First-principles data

| compound | case | theory | remark | ionization potential [eV] |
|---|---|---|---|---|
| Ga$_{4}$Te$_{2}$SeS | nanosheet, +1% uniaxial strain along the shortest lattice vector | HSE06@PBE | doubtful | 6.01 |
| Ge2S3Se | sheet, on the lattice of Sn2S3Se | DFT (PBE) | doubtful | 6.47 |
| BiSb$_{3}$Se$_{2}$Te$_{4}$ | nanosheet, uniaxial strain of +1.6% in the sheet plane, transverse to the shortest primitive vector, no Poisson relaxation | DFT (PBEsol) | - | 5.06 |
| InB2N3 | sheet | DFT (PBE) | - | 5.22 |